Y8GeAs3Te3 in R-3m, neutral C in an interstitial position, 30-atom supercell; HISS; average DOS within approximately ±0.4 eV of the Fermi level 0.249 states/eV per atom
Au3SnP7 in P2_1/m, Sb at the P position (site 3 of 4), 1/28 substitution; DFT (PBEsol); average DOS within approximately ±0.4 eV of the Fermi level 0.086 states/eV per atom
K2SnSeTe in P-1, P substituting for Se, 1 in 6; r2SCAN meta-GGA (remark: doubtful: the moment doesn't fit the electron count, so bands are partly filled on this k-mesh); total spin magnetic moment of the cell 0.739 Bohr magnetons; maximum atom-resolved spin moment 0.066 Bohr magnetons
SnGe3S2Se2 in R3m, (11-20) surface, slab thickness = 7.8 Å; HSEsol; CBM depth below vacuum 3.9 eV
Mg3Cd3Zn2Se8 in P-4, neutral Cd vacancy (site 2 of 2), 32 atoms per supercell, pure elements as reference; r²SCAN+D4 (remark: doubtful: it includes the strain energy of another functional's geometry); defect formation enthalpy ΔH_f 4.0 eV
LaInO in P4/nmm, (100) surface, slab thickness = 4.0 Å; r²SCAN+D4 (remark: doubtful); work function Φ 2.8 eV
CoPdPt3Ni4 in Fmm2; EAM (force field); transverse acoustic velocity v_T in polycrystalline form 1.968 km s⁻¹; Debye temperature derived from elastic moduli 284.9 K
8H-silicon carbide in P6_3mc, Se at the C position (site 4 of 4), 12.5% Se substitution; DFT (PBEsol) (remark: doubtful); total spin magnetic moment of the cell 0.162 Bohr magnetons; maximum atom-resolved spin moment 0.065 Bohr magnetons
Rh8In in I4/mmm, (110) surface, slab thickness = 11.5 Å; DFT-LDA; work function Φ 5.2 eV
Ru3RhPt2 in P3m1, (11-20) surface, slab thickness = 6.8 Å; HSE06 hybrid DFT (remark: doubtful: it includes the strain energy of another functional's geometry); E_surf 2.9 J m⁻²
HfTi2Te6 in P-31c; HSE06+D3(BJ) (remark: doubtful: it includes the strain energy of another functional's geometry); E_f -0.8 eV/atom
gupeiite (triiron silicide), Ru at the Si position, 1/8 substitution; r2SCAN meta-GGA; average DOS within approximately ±0.4 eV of the Fermi level 0.751 states/eV per atom; electron spin polarization in an energy window around E_F -41.53 %; total spin magnetic moment of the cell 55.68 Bohr magnetons; maximum atom-resolved spin moment 2.684 Bohr magnetons
FePt2 in I4/mmm; PBEsol+DMFT; largest lasting magnetic moment of any d shell in the paramagnetic regime 2.596 Bohr magnetons; largest equal-time local magnetic moment of any d shell 2.825 Bohr magnetons
ThCuPO in P4/nmm; r²SCAN+D4; E_f -2.2 eV/atom
HfSeH2 in R-3m, free-standing 2D crystal, layer number N = 1; MACE-MPA-0+D3(BJ) (machine-learned potential); E_f -0.8 eV/atom
indium germanate (In2Ge2O7) in Fd-3m, Sr at the In position, 1/8 substitution; DFT-LDA (remark: doubtful: it includes the strain energy of another functional's geometry); substitutional energy -1.6 eV
Cd3S2Se in P6_3mc, (10-10) surface, slab thickness = 10.9 Å; HSE06 hybrid DFT; CBM depth below vacuum 4.1 eV
AgZnIn in P3m1, neutral In vacancy, 27 atoms per supercell, pure elements as reference; r2SCAN meta-GGA; defect formation enthalpy ΔH_f 0.3 eV
Ga3Al2N3SbAs in Cm; DFT (PBEsol); average volume per atom 15 Å3/atom
SrMg5In2 in Immm, Al substituting for In, 1 in 6; DFT (PBEsol); average DOS within approximately ±0.4 eV of the Fermi level 0.393 states/eV per atom
V4GaC3 in P63/mmc; HSE06 hybrid DFT; average DOS within approximately ±0.4 eV of the Fermi level 0.283 states/eV per atom
Sc2HfCu in P4/mmm; DFT (PBEsol) (remark: without LO-TO splitting); maximum zone-center phonon frequency (no LO-TO splitting) 200 cm^-1
Ca2MnBr6, S substituting for Br (next to 2 Ca and 1 Mn) in a sheet, 1 in 18; HSE06 hybrid DFT; ionization potential (IP) 7.5 eV
InGa5Te3Se3, free-standing 2D crystal; HSE06 hybrid DFT; calculated largest energy gap near the Fermi level 2.391 eV; calculated HOMO-LUMO gap 2.391 eV